Relaxed structures from a DFT study of these cases:
- an O vacancy with added H near the interface of orthorhombic Hf0.5Zr0.5O2(100) on amorphous SiO2
- an O vacancy near the interface of orthorhombic Hf0.5Zr0.5O2(100) on amorphous SiO2

They can include metastable forms and reference structures, such as a clean host or a free molecule. Learned potentials proposed many of the starting structures, and made any amorphous part.

A periodic cell (HHf25O173Si37Zr25, charge +3), relaxed in r2SCAN:
261
Lattice="11.3069 0 0 0.0483 11.343 0 0 0 25.8547" pbc="T T T"
O 5.036 7.612 0.145
O 9.784 7.91 0.107
O 7.323 8.896 0.156
O 11.207 10.12 0.201
O 2.507 10.826 0.211
O 6.749 1.09 0.254
O 9.347 1.907 0.253
O 0.494 6.743 0.297
O 4.794 4.017 0.449
Hf 1.286 4.921 0.835
Hf 3.574 9.109 0.819
Zr 9.236 4.161 0.956
Zr 2.204 1.536 1.204
Hf 6.086 2.9 1.333
Zr 4.597 5.803 1.316
Hf 8.181 7.384 1.319
Zr 6.679 10.606 1.334
Hf 10.297 0.506 1.419
Zr 11.309 8.406 1.448
O 6.59 6.135 1.781
O 8.62 10.842 1.799
O 11.07 3.905 1.908
O 1.944 8.813 1.972
O 5.061 10.14 2.45
O 0.635 1.088 2.456
O 2.135 3.13 2.509
O 7.701 3.383 2.456
O 2.837 5.523 2.455
O 8.901 5.633 2.559
O 4.165 7.756 2.555
O 9.654 7.997 2.618
O 6.002 1.279 2.68
O 2.886 0.295 2.756
O 7.296 8.816 2.784
O 10.897 10.204 2.766
O 5.207 4.208 2.949
O 0.558 6.741 2.921
O 9.679 1.722 3.059
Zr 2.403 7.432 3.64
Zr 0.151 2.889 3.675
Zr 7.049 5.184 3.661
Zr 9.134 9.727 3.786
Zr 4.528 0.542 3.931
Hf 5.604 8.607 3.944
Hf 3.387 4.15 4.009
Hf 1.176 10.96 3.98
Hf 7.885 1.879 4.055
Hf 10.223 6.404 4.06
O 5.826 6.603 4.435
O 7.936 11.193 4.435
O 10.332 4.347 4.516
O 1.343 8.976 4.544
O 3.643 2.197 4.589
O 0.526 1.311 5.03
O 7.241 3.615 5.05
O 2.743 5.882 5.037
O 9.572 8.158 5.095
O 5.092 10.325 5.091
O 1.632 3.62 5.215
O 8.432 5.894 5.22
O 3.909 8.143 5.218
O 10.696 10.465 5.27
O 6.157 1.329 5.389
O 2.679 11.22 5.487
O 7.041 8.871 5.551
O 9.165 2.08 5.684
O 4.674 4.367 5.71
O 0.203 6.617 5.689
Zr 2.307 1.909 6.321
Zr 9.07 4.15 6.34
Zr 4.555 6.406 6.298
Zr 0.053 8.709 6.311
Zr 6.846 10.924 6.359
Hf 8.095 7.493 6.635
Hf 10.347 0.708 6.654
Hf 5.802 2.961 6.688
Hf 1.328 5.208 6.664
Hf 3.622 9.731 6.651
O 10.923 4.037 7.149
O 6.41 6.313 7.102
O 1.906 8.653 7.132
O 8.689 10.892 7.133
O 4.115 1.816 7.227
O 0.838 1.172 7.58
O 7.595 3.486 7.705
O 3.107 5.741 7.653
O 9.883 8.01 7.655
O 5.379 10.286 7.677
O 8.759 5.747 7.845
O 4.258 8.043 7.847
O 11.014 10.29 7.837
O 1.973 3.464 7.934
O 6.513 1.209 7.997
O 0.729 6.322 8.331
O 7.478 8.669 8.273
O 3.03 10.898 8.318
O 9.747 1.821 8.39
O 5.209 4.027 8.419
Zr 6.922 5.274 8.949
Zr 2.495 7.48 8.91
Zr 9.205 9.793 8.925
Zr 4.745 0.701 9.009
Zr 0.169 2.951 8.984
Hf 10.198 6.475 9.21
Hf 1.209 10.876 9.174
Hf 5.677 8.758 9.326
Hf 7.917 1.979 9.382
Hf 3.406 4.076 9.4
O 1.184 8.816 9.636
O 5.684 6.669 9.678
O 10.292 4.408 9.818
O 8.264 11.328 9.949
O 3.513 2.022 10.009
O 0.613 1.273 10.106
O 9.587 8.214 10.236
O 2.713 5.872 10.259
O 5.113 10.512 10.281
O 7.288 3.753 10.41
O 8.398 6.03 10.41
O 10.7 10.439 10.378
O 3.878 8.252 10.532
O 6.174 1.502 10.649
O 1.587 3.597 10.642
O 7.023 9.003 10.916
O 11.3 6.597 11.023
O 9.16 2.251 11.139
O 4.654 4.349 11.062
O 2.231 10.879 11.115
Zr 9.023 4.33 11.523
Zr 4.433 6.457 11.48
Zr 0.139 8.721 11.472
Zr 2.162 1.59 11.555
Hf 9.999 0.461 11.703
Zr 6.727 11.002 11.719
Hf 1.212 5.32 11.896
Hf 8.234 7.614 11.863
Hf 5.883 3.087 12.161
O 6.37 6.443 12.159
O 1.842 8.263 12.274
Hf 3.349 9.569 12.351
O 10.855 4.036 12.53
O 0.264 1.529 12.62
O 8.459 11.155 12.597
O 3.001 5.845 12.862
O 9.899 8.23 12.889
O 3.463 0.974 12.972
O 8.768 5.864 13.004
O 10.984 10.373 12.961
O 5.184 10.411 13.117
O 6.068 1.303 13.168
O 7.44 3.866 13.23
O 4.604 7.807 13.19
O 1.883 3.304 13.294
Si 0.265 2.915 13.441
O 7.278 8.366 13.519
O 4.508 3.44 13.596
Si 6.1 7.306 13.584
Si 4.786 0.519 13.823
O 0.793 5.893 13.807
Si 10.354 9.315 14.042
Si 7.809 5.204 14.169
O 2.699 9.896 14.195
Si 3.146 3.524 14.429
Si 2.276 6.151 14.366
O 6.494 6.091 14.625
O 0.326 8.738 14.821
O 11.01 2.692 14.883
O 9.216 9.62 15.139
O 2.878 4.905 15.21
O 2.557 7.474 15.217
Si 1.886 8.954 15.219
O 4.725 0.649 15.442
O 2.848 2.35 15.501
O 8.703 4.974 15.481
O 0.369 0.282 15.979
Si 11.07 1.757 16.206
Si 4.067 1.8 16.414
O 9.545 7.341 16.429
O 9.526 1.561 16.627
O 5.055 3.088 16.595
Si 9.236 8.93 16.624
Si 9.433 5.756 16.719
O 1.795 9.565 16.732
O 10.831 5.005 17.05
Si 0.544 10.5 17.169
O 0.58 2.622 17.298
O 7.498 2.986 17.42
O 7.807 9.118 17.4
O 10.46 9.671 17.408
Si 6.032 3.488 17.822
O 3.612 1.358 17.915
Si 8.751 2.128 17.922
Si 11.128 3.8 18.11
O 8.629 5.53 18.082
O 6.078 5.069 18.192
O 0.761 0.003 18.53
O 9.79 3.088 18.727
O 8.22 0.87 18.768
Si 7.142 8.868 18.875
Si 7.34 5.751 18.987
O 5.536 2.633 19.113
O 5.538 9.095 19.156
O 0.75 4.307 19.308
O 7.304 7.322 19.267
Si 4.19 1.781 19.388
O 1.424 6.863 19.68
O 7.931 9.84 19.902
O 0.633 9.322 20.049
Si 0.368 10.899 20.016
Si 8.577 11.305 20.056
O 4.542 0.449 20.217
O 10.146 11.206 20.331
O 7.508 4.987 20.401
Si 1.198 5.41 20.359
O 3.174 8.74 20.427
O 3.273 2.621 20.454
Si 1.652 8.206 20.554
Si 4.785 8.777 20.567
O 1.172 0.339 21.149
O 2.594 5.035 21.07
O 5.091 4.343 21.227
O 7.904 0.719 21.323
O 5.3 7.397 21.254
Si 3.593 3.861 21.468
O 0.127 5.562 21.581
Si 6.623 4.551 21.666
O 5.194 9.873 21.708
Si 4.689 0.061 21.776
O 1.185 7.909 22.095
O 7.227 3.177 22.247
Si 7.209 1.588 22.441
O 3.323 0.162 22.638
Si 1.736 0.458 22.628
O 5.69 1.035 22.606
O 6.584 5.715 22.804
Si 0.478 6.604 22.768
Si 5.561 6.968 22.785
O 3.475 3.557 23.088
O 1.544 1.925 23.305
O 4.153 6.628 23.5
O 10.479 6.809 23.696
O 6.241 8.176 23.664
O 1.088 10.769 23.688
O 8.046 1.35 23.821
O 1.639 6.062 23.769
Si 2.629 2.749 24.182
Si 2.883 6.819 24.477
H 3.96 0.913 24.665
O 2.696 8.337 25.033
O 3.577 1.686 25.111
Si 5.961 8.652 25.15
Si 7.936 1.893 25.3
Si 10.302 6.424 25.266
Si 1.069 10.923 25.28
O 1.984 3.396 25.541
O 10.778 4.768 25.49
O 5.231 10.071 25.571
O 7.475 3.419 25.67
O 0.599 1.089 25.825
O 3.002 5.914 25.84
O 8.719 5.864 25.784

A periodic cell (HHf25O173Si37Zr25, charge +3), relaxed in r2SCAN:
261
Lattice="11.3069 0 0 0.0483 11.343 0 0 0 25.8547" pbc="T T T"
O 4.983 7.613 0.093
O 9.725 7.937 0.069
O 7.28 8.92 0.14
O 6.742 1.052 0.186
O 9.328 1.894 0.242
O 5.088 4.405 0.162
O 11.164 10.162 0.218
O 2.469 10.875 0.191
O 0.42 6.77 0.27
Hf 3.472 9.055 0.639
Hf 1.202 4.939 0.732
Zr 9.148 4.136 0.928
Hf 5.884 2.904 1.04
Zr 2.166 1.638 1.101
Zr 4.551 5.871 1.323
Hf 8.115 7.402 1.282
Zr 6.604 10.647 1.311
Hf 10.266 0.51 1.435
Zr 11.228 8.422 1.437
O 6.519 6.277 1.848
O 8.552 10.891 1.798
O 11.03 3.91 1.855
O 1.889 8.828 1.892
O 7.524 3.389 2.296
O 2.737 5.551 2.438
O 4.951 10.205 2.45
H 3.452 10.892 2.362
O 0.628 1.046 2.49
O 2.087 3.121 2.504
O 8.838 5.591 2.537
O 4.099 7.804 2.515
O 6.012 1.281 2.643
O 9.547 7.987 2.597
O 2.909 0.308 2.733
O 5.065 4.195 2.778
O 7.206 8.902 2.755
O 10.789 10.191 2.786
O 0.475 6.81 2.909
O 9.637 1.807 3.017
Zr 0.124 2.907 3.632
Zr 6.974 5.17 3.588
Zr 2.341 7.451 3.595
Zr 8.995 9.711 3.773
Hf 7.82 1.911 3.941
Hf 5.524 8.62 3.91
Zr 4.633 0.647 3.989
Hf 3.319 4.178 3.967
Hf 10.152 6.407 4.036
Hf 1.009 10.963 4.056
O 5.75 6.607 4.405
O 7.892 11.24 4.429
O 10.303 4.358 4.49
O 1.286 8.981 4.529
O 3.57 2.199 4.553
O 7.19 3.61 4.968
O 2.691 5.91 5.011
O 0.427 1.361 5.056
O 9.533 8.165 5.078
O 5.048 10.35 5.088
O 1.594 3.637 5.194
O 8.361 5.896 5.18
O 3.859 8.171 5.196
O 10.65 10.482 5.288
O 6.108 1.357 5.374
O 7.031 8.899 5.493
O 2.573 11.233 5.501
O 4.642 4.378 5.646
O 9.088 2.092 5.659
O 0.138 6.616 5.675
Zr 2.25 1.923 6.313
Zr 9.033 4.145 6.293
Zr 4.509 6.425 6.264
Zr 11.314 8.703 6.31
Zr 6.819 10.933 6.356
Hf 1.282 5.223 6.642
Hf 8.054 7.497 6.607
Hf 3.567 9.757 6.634
Hf 10.282 0.752 6.654
Hf 5.758 2.996 6.675
O 10.879 4.043 7.131
O 6.363 6.332 7.078
O 1.864 8.661 7.116
O 8.649 10.907 7.125
O 4.075 1.835 7.196
O 0.79 1.192 7.587
O 3.068 5.754 7.625
O 9.835 8.02 7.642
O 7.549 3.512 7.668
O 5.337 10.307 7.659
O 8.723 5.762 7.82
O 4.219 8.063 7.827
O 10.969 10.305 7.839
O 1.933 3.482 7.923
O 6.473 1.233 7.974
O 7.434 8.691 8.233
O 0.694 6.342 8.311
O 2.99 10.916 8.311
O 9.702 1.848 8.381
O 5.168 4.05 8.392
Zr 6.899 5.291 8.928
Zr 2.466 7.492 8.893
Zr 9.166 9.804 8.919
Zr 4.71 0.713 8.992
Zr 0.141 2.964 8.978
Hf 10.164 6.485 9.194
Hf 1.165 10.896 9.166
Hf 5.645 8.773 9.309
Hf 7.877 1.992 9.371
Hf 3.372 4.091 9.392
O 1.162 8.836 9.625
O 5.662 6.684 9.661
O 10.269 4.423 9.809
O 8.213 11.341 9.918
O 3.477 2.033 9.987
O 0.572 1.289 10.114
O 2.691 5.887 10.244
O 9.566 8.224 10.221
O 5.091 10.529 10.263
O 7.268 3.77 10.39
O 8.375 6.042 10.396
O 10.664 10.454 10.378
O 3.857 8.264 10.521
O 6.141 1.52 10.638
O 1.563 3.612 10.635
O 7.006 9.013 10.889
O 4.63 4.356 11.047
O 11.281 6.61 11.008
O 9.133 2.26 11.13
O 2.208 10.896 11.115
Zr 9.008 4.34 11.513
Zr 4.419 6.47 11.466
Zr 0.12 8.733 11.46
Zr 2.147 1.601 11.553
Hf 9.998 0.482 11.709
Zr 6.707 11.017 11.701
Hf 1.193 5.339 11.891
Hf 8.22 7.629 11.852
O 6.356 6.452 12.147
Hf 5.87 3.104 12.158
O 1.822 8.278 12.267
Hf 3.33 9.58 12.35
O 10.843 4.043 12.536
O 0.258 1.546 12.628
O 8.445 11.162 12.571
O 2.986 5.863 12.847
O 9.893 8.242 12.882
O 3.456 1.004 12.971
O 8.762 5.879 12.989
O 10.977 10.387 12.963
O 5.167 10.43 13.103
O 6.058 1.318 13.159
O 7.439 3.881 13.218
O 4.595 7.818 13.179
O 1.893 3.316 13.291
Si 0.274 2.933 13.448
O 7.264 8.382 13.499
O 4.515 3.468 13.6
Si 6.091 7.315 13.574
Si 4.778 0.535 13.823
O 0.786 5.907 13.805
Si 10.364 9.317 14.042
Si 7.816 5.216 14.164
O 2.697 9.911 14.197
Si 3.152 3.539 14.434
Si 2.271 6.167 14.358
O 6.502 6.107 14.617
O 0.34 8.747 14.819
O 11.081 2.701 14.908
O 2.878 4.925 15.202
O 2.564 7.487 15.208
Si 1.894 8.968 15.232
O 9.24 9.602 15.154
O 4.724 0.66 15.443
O 2.881 2.38 15.527
O 8.722 4.976 15.467
O 0.42 0.281 16.04
Si 11.135 1.766 16.23
Si 4.091 1.809 16.444
O 9.615 7.312 16.439
O 9.584 1.602 16.627
O 5.112 3.066 16.642
Si 9.295 8.899 16.633
Si 9.474 5.725 16.716
O 1.818 9.558 16.754
O 10.874 4.972 17.041
Si 0.582 10.498 17.232
O 0.654 2.616 17.325
O 7.859 9.055 17.391
O 10.501 9.653 17.434
O 7.548 2.933 17.504
O 3.628 1.368 17.948
Si 6.08 3.439 17.888
Si 8.837 2.108 17.96
Si 11.197 3.797 18.129
O 8.672 5.471 18.073
O 6.131 5.021 18.26
O 0.842 11.325 18.61
O 8.393 0.8 18.774
O 9.871 3.078 18.764
Si 7.236 8.8 18.875
Si 7.416 5.697 19.027
O 5.623 8.976 19.115
O 5.577 2.568 19.164
O 0.839 4.325 19.302
O 7.436 7.269 19.308
Si 4.232 1.713 19.44
O 1.608 6.822 19.777
O 8.03 9.781 19.884
Si 0.472 10.905 20.133
Si 8.677 11.24 20.079
O 4.565 0.33 20.189
O 0.805 9.336 20.163
O 7.585 4.936 20.444
Si 1.278 5.367 20.418
O 3.313 8.707 20.515
O 10.23 11.131 20.452
O 3.377 2.518 20.592
Si 1.792 8.179 20.644
Si 4.928 8.685 20.559
O 5.133 4.346 21.217
O 2.574 4.873 21.24
O 5.386 7.289 21.25
O 1.241 0.414 21.261
O 7.912 0.665 21.288
Si 3.686 3.78 21.586
O 0.122 5.572 21.554
O 5.48 9.791 21.621
Si 6.666 4.5 21.688
Si 4.831 11.248 21.738
O 1.276 7.854 22.167
O 7.233 3.106 22.255
Si 7.215 1.512 22.42
O 5.687 0.974 22.564
O 3.454 11.051 22.551
Si 1.934 0.317 22.71
Si 0.468 6.572 22.775
Si 5.584 6.883 22.797
O 6.617 5.641 22.854
O 3.738 3.521 23.231
O 4.136 6.561 23.457
O 2.115 1.663 23.605
O 10.452 6.817 23.669
O 6.23 8.118 23.665
O 1.058 10.733 23.698
O 8.075 1.248 23.785
O 1.588 5.96 23.794
Si 3.053 2.7 24.437
Si 2.857 6.757 24.413
O 2.636 8.309 24.882
Si 5.932 8.652 25.124
Si 7.947 1.836 25.248
Si 10.233 6.442 25.239
Si 1.016 10.968 25.276
O 10.703 4.784 25.447
O 1.991 3.405 25.521
O 7.457 3.365 25.538
O 5.17 10.048 25.552
O 3.927 1.987 25.708
O 0.531 1.131 25.82
O 8.651 5.877 25.777
O 2.943 5.965 25.848

A periodic cell (HHf25O173Si37Zr25, charge +3), relaxed in r2SCAN:
261
Lattice="11.3069 0 0 0.0483 11.343 0 0 0 25.8547" pbc="T T T"
O 2.949 5.955 0.004
O 6.779 1.061 0.143
O 5.137 4.457 0.142
O 4.978 7.658 0.141
O 9.724 7.951 0.076
O 7.286 8.917 0.146
O 9.355 1.917 0.219
O 11.185 10.158 0.199
O 2.489 10.897 0.191
O 0.409 6.768 0.281
Hf 1.195 4.929 0.686
Hf 3.526 9.156 0.775
Zr 9.156 4.141 0.929
Hf 5.873 2.91 0.983
Zr 2.209 1.546 1.16
Zr 4.554 5.891 1.322
Hf 8.129 7.42 1.304
Zr 6.651 10.664 1.275
Hf 10.281 0.514 1.396
Zr 11.252 8.429 1.432
O 8.59 10.87 1.777
O 11.051 3.933 1.855
O 6.519 6.305 1.874
O 1.89 8.87 1.95
O 7.505 3.393 2.282
O 2.739 5.569 2.449
O 5.022 10.159 2.415
O 0.588 1.082 2.462
O 8.843 5.593 2.544
O 4.096 7.809 2.544
O 6.035 1.238 2.58
O 2.108 3.09 2.581
O 9.585 7.997 2.601
O 2.858 0.338 2.794
O 5.051 4.202 2.762
O 7.259 8.874 2.784
O 10.833 10.206 2.768
O 0.487 6.83 2.932
O 9.61 1.823 2.994
Zr 0.093 2.907 3.631
Zr 6.98 5.153 3.572
Zr 2.336 7.479 3.614
Zr 4.628 0.448 3.808
H 2.854 1.989 3.769
Zr 9.057 9.735 3.764
Hf 7.788 1.901 3.916
Hf 5.573 8.558 3.911
Hf 3.316 4.266 3.964
Hf 10.157 6.417 4.041
Hf 1.109 10.973 3.988
O 5.729 6.556 4.42
O 7.875 11.227 4.405
O 3.542 2.163 4.454
O 10.31 4.367 4.501
O 1.305 9.001 4.558
O 0.469 1.345 5.023
O 7.183 3.594 4.966
O 2.67 5.927 5.033
O 5.053 10.289 5.043
O 9.524 8.168 5.08
O 1.626 3.622 5.215
O 8.356 5.888 5.181
O 3.874 8.142 5.218
O 6.027 1.338 5.305
O 10.645 10.483 5.263
O 7.003 8.868 5.527
O 2.591 11.232 5.521
O 9.086 2.081 5.635
O 4.614 4.338 5.634
O 0.13 6.621 5.688
Zr 9.025 4.138 6.291
Zr 4.505 6.407 6.288
Zr 11.304 8.723 6.303
Zr 6.792 10.941 6.317
Zr 2.212 1.905 6.369
Hf 10.262 0.73 6.625
Hf 1.265 5.213 6.647
Hf 8.054 7.487 6.611
Hf 3.554 9.736 6.62
Hf 5.763 2.97 6.654
O 10.869 4.026 7.129
O 6.36 6.313 7.082
O 1.853 8.653 7.13
O 8.627 10.89 7.099
O 4.059 1.842 7.16
O 0.76 1.183 7.586
O 3.058 5.728 7.636
O 9.834 8.016 7.644
O 5.322 10.297 7.628
O 7.547 3.499 7.665
O 8.719 5.749 7.822
O 4.207 8.044 7.841
O 10.957 10.301 7.832
O 6.458 1.228 7.934
O 1.909 3.464 7.942
O 0.686 6.324 8.324
O 7.431 8.662 8.253
O 2.975 10.923 8.303
O 9.686 1.829 8.369
O 5.163 4.033 8.38
Zr 6.89 5.276 8.927
Zr 2.451 7.481 8.901
Zr 9.149 9.798 8.91
Zr 4.697 0.703 8.969
Zr 0.113 2.953 8.988
Hf 10.153 6.484 9.197
Hf 1.157 10.882 9.171
Hf 5.638 8.758 9.304
Hf 7.865 1.98 9.36
Hf 3.366 4.084 9.386
O 1.15 8.831 9.631
O 5.651 6.667 9.663
O 10.258 4.419 9.809
O 8.17 11.323 9.885
O 3.465 2.021 9.967
O 0.562 1.278 10.116
O 2.684 5.878 10.248
O 9.552 8.223 10.225
O 5.088 10.524 10.235
O 7.263 3.759 10.391
O 8.366 6.035 10.399
O 10.646 10.451 10.376
O 3.849 8.256 10.529
O 6.126 1.517 10.619
O 1.555 3.603 10.639
O 6.98 8.999 10.902
O 4.621 4.342 11.042
O 11.268 6.605 11.011
O 9.136 2.247 11.11
O 2.204 10.889 11.117
Zr 2.148 1.6 11.548
Zr 9.001 4.333 11.514
Zr 4.414 6.46 11.468
Zr 0.103 8.727 11.462
Hf 10.009 0.482 11.713
Zr 6.697 11.012 11.682
Hf 1.188 5.335 11.89
Hf 8.208 7.622 11.857
Hf 5.868 3.099 12.154
O 6.349 6.437 12.153
O 1.804 8.269 12.27
Hf 3.318 9.564 12.352
O 10.839 4.035 12.533
O 8.44 11.156 12.543
O 0.262 1.543 12.637
O 2.978 5.861 12.848
O 9.882 8.239 12.887
O 3.456 1.017 12.968
O 8.758 5.871 12.99
O 10.971 10.381 12.966
O 6.058 1.311 13.146
O 5.152 10.429 13.088
O 7.442 3.87 13.219
O 4.589 7.807 13.184
O 1.901 3.319 13.285
Si 0.283 2.936 13.449
O 7.257 8.366 13.51
O 4.523 3.472 13.602
Si 6.083 7.3 13.581
Si 4.775 0.534 13.815
O 0.779 5.898 13.806
Si 10.356 9.313 14.046
Si 7.816 5.206 14.168
O 2.688 9.906 14.197
Si 3.157 3.539 14.433
Si 2.264 6.164 14.359
O 6.497 6.09 14.621
O 0.331 8.745 14.825
O 11.111 2.721 14.917
O 2.878 4.924 15.201
O 2.553 7.484 15.211
Si 1.885 8.966 15.236
O 9.232 9.606 15.156
O 4.728 0.662 15.435
O 2.887 2.382 15.527
O 8.723 4.979 15.473
O 0.427 0.296 16.048
Si 11.152 1.785 16.239
Si 4.098 1.81 16.443
O 9.61 7.318 16.448
O 9.595 1.633 16.614
O 5.119 3.067 16.641
Si 9.292 8.907 16.637
Si 9.472 5.731 16.725
O 1.812 9.562 16.755
O 10.873 4.981 17.052
Si 0.581 10.508 17.235
O 0.663 2.632 17.343
O 7.857 9.068 17.394
O 10.498 9.666 17.433
O 7.55 2.936 17.51
O 3.64 1.369 17.95
Si 6.083 3.448 17.889
Si 8.845 2.115 17.955
Si 11.197 3.81 18.145
O 8.671 5.474 18.083
O 6.134 5.029 18.26
O 0.84 11.336 18.613
O 8.422 0.787 18.746
O 9.872 3.082 18.772
Si 7.237 8.811 18.879
Si 7.414 5.707 19.033
O 5.624 8.981 19.119
O 5.579 2.583 19.168
O 0.824 4.344 19.327
O 7.44 7.28 19.309
Si 4.242 1.717 19.444
O 1.632 6.825 19.807
O 8.033 9.792 19.888
Si 0.479 10.913 20.137
Si 8.689 11.249 20.069
O 4.594 0.337 20.188
O 0.814 9.342 20.152
Si 1.278 5.376 20.448
O 7.573 4.961 20.459
O 3.319 8.73 20.527
O 10.237 11.135 20.464
O 3.384 2.511 20.602
Si 4.934 8.694 20.566
Si 1.801 8.195 20.656
O 5.121 4.357 21.217
O 1.257 0.418 21.263
O 7.915 0.707 21.251
O 2.559 4.854 21.274
O 5.379 7.296 21.263
Si 3.686 3.773 21.603
O 0.129 5.601 21.585
O 5.507 9.796 21.621
Si 6.649 4.521 21.698
Si 4.858 11.253 21.737
O 1.275 7.893 22.18
O 7.223 3.128 22.261
Si 7.231 1.533 22.406
O 3.478 11.049 22.54
O 5.712 0.976 22.57
Si 1.961 0.315 22.707
Si 0.47 6.613 22.797
Si 5.565 6.905 22.816
O 6.584 5.65 22.874
O 3.755 3.515 23.248
O 4.113 6.631 23.485
O 2.154 1.644 23.626
O 10.442 6.845 23.678
O 6.229 8.129 23.682
O 1.084 10.723 23.686
O 8.121 1.272 23.753
O 1.585 6.032 23.837
Si 3.075 2.696 24.462
Si 2.853 6.829 24.473
O 2.65 8.354 25.016
Si 5.925 8.669 25.138
Si 7.978 1.856 25.217
Si 10.223 6.457 25.243
Si 1.04 10.964 25.262
O 10.699 4.786 25.427
O 2.012 3.39 25.537
O 7.476 3.378 25.516
O 5.199 10.086 25.547
O 3.978 2.013 25.739
O 0.563 1.122 25.819
O 8.656 5.883 25.793
